When WMoSSe3 (space group Pm) (-1.6% [010] uniaxial strain) is calculated with GFN1-xTB (tight binding) (remark: doubtful: it relaxed to a cell whose proportions differ from the given one's by over 8%), the m_h* (harmonic average over directions) is 1.151 m_e, the elastic strain energy is 2.423 meV/atom and the uniaxial stress σ (positive in tension) is -2.645 GPa.
When CdAs2 (space group I4122) is calculated with HLE17 (remark: doubtful), the m_h* (harmonic average over directions) is 0.287 m_e. When it is measured, the hole mass is 0.094 m_e (tetragonal, single crystal, longitudinal, cyclotron resonance).
When CdP2 (space group Pna21) (pressure: 3 GPa) is calculated with TASK, the m_h* (harmonic average over directions) is 0.535 m_e.
When NiSeBr (space group C2/m) is calculated with HLE16 (remark: doubtful: the gap is so narrow that the bands may be inverted), the m_h* (harmonic average over directions) is 0.641 m_e.
When InGaAl5Sb7 (space group R3m) is calculated with DFT-LDA (remark: doubtful: the gap is so narrow that the bands may be inverted), the m_h* (harmonic average over directions) is 0.144 m_e.
When Ba2AlGaSn2H2 (space group P3m1) (+0.75% [0001] uniaxial strain) is calculated with GLLB-SC, the m_h* (harmonic average over directions) is 0.107 m_e.
We ran rVV10 on C16H11ClO (space group P1) and found that its m_h* (harmonic average over directions) is 2.541 m_e.
When LaYO3 (space group P-6m2) (+0.8% equibiaxial strain in (0001)) is calculated with DFT (PBEsol), the m_h* (harmonic average over directions) is 1.593 m_e, the elastic strain energy is 1.568 meV/atom and the ⟨σ_∥⟩ (tension positive) is 1.651 GPa.
We ran r2SCAN+D3(BJ) on C8H8BrNSe2 (space group P21) and found that its m_h* (harmonic average over directions) is 4.438 m_e.
When Ne (space group Fm-3m) is calculated with HLE17 (remark: doubtful: the result may owe much to the strain of another method's geometry), the m_h* (harmonic average over directions) is 7.566 m_e.
When CsAsH (space group C2/m) is calculated with SCAN, the m_h* (harmonic average over directions) is 0.572 m_e.
We ran DFT (PBEsol) on CsRbSrH4 (space group Cmcm) and found that its m_h* (harmonic average over directions) is 1.143 m_e.
We ran DFT (PBEsol) on In2Al4PSb5 (space group Cm) and found that its m_h* (harmonic average over directions) is 0.123 m_e.
We ran DFT (PBEsol) on MgScNO (space group Pbcm) (at 4.5 GPa) (remark: doubtful) and found that its m_h* (harmonic average over directions) is 0.480 m_e.
We ran rev-vdW-DF2 on Sr2ZnO2Cl2 (space group C2/m) (remark: doubtful) and found that its m_h* (harmonic average over directions) is 2.328 m_e.
When YPO4 (space group P6222) is calculated with TASK (remark: doubtful), the m_h* (harmonic average over directions) is 3.584 m_e.
When Pb4ZnSeTe4 (space group R3m) is calculated with r2SCAN meta-GGA (remark: doubtful: this method may have relaxed the cell to another structure than the given one), the m_h* (harmonic average over directions) is 2.077 m_e.
When C6HF5O (space group Cc) is calculated with r2SCAN+D3(BJ) (remark: doubtful), the m_h* (harmonic average over directions) is 6.719 m_e.
When S8O (space group Pca21) (pressure: 6 GPa) is calculated with r2SCAN+D3(BJ) (remark: doubtful), the m_h* (harmonic average over directions) is 1.190 m_e.
When C5H9Br4Hg2NO2 (space group P1) is calculated with DFT-LDA (remark: doubtful), the m_h* (harmonic average over directions) is 1.796 m_e.
When Hf2SiGeO8 (space group I-4m2) is calculated with r2SCAN meta-GGA, the m_h* (harmonic average over directions) is 2.619 m_e and the median energy of optical transitions is 10.24 eV.
When SrTiIrAl (space group F-43m) is calculated with r2SCAN meta-GGA, the m_h* (harmonic average over directions) is 0.521 m_e, the c11 is 172.7 GPa, the c12 is 85.03 GPa and the c44 is -2.02 GPa.
We ran DFT (PBEsol) on moganite (SiO2) (-1.6% equibiaxial strain in (010)) (remark: doubtful) and found that its m_h* (harmonic average over directions) is 3.096 m_e.
When YGaCO (space group P63mc) is calculated with DFT (PBEsol), the m_h* (harmonic average over directions) is 0.481 m_e and the median energy of optical transitions is 5.224 eV.